compound & symmetry & method & remark & enthalpy of mixing ΔH_mix from the Pmn21 end members Ag2CdSiS4 and Ag2CdSiSe4 [meV atom⁻¹] \\
\hline
Ag2CdSiSe2S2 & Pc & WC & doubtful: it includes the strain energy of another functional's geometry & 1.035 \\
Ag4Cd2Si2Se7S & Pm & WC & doubtful: it includes the strain energy of another functional's geometry & -0.661 \\